DFT results

LuBaP2O8 (space group #164) was studied in MACE-MPA-0 (machine-learned potential), where its elastic tensor component C44 equals 28.18 GPa, its ν_VRH equals 0.318, its isotropic aggregate V_P equals 4.842 km s⁻¹, its transverse wave speed c_T in a polycrystalline solid equals 2.501 km s⁻¹ and its θ_D^el equals 328.7 K.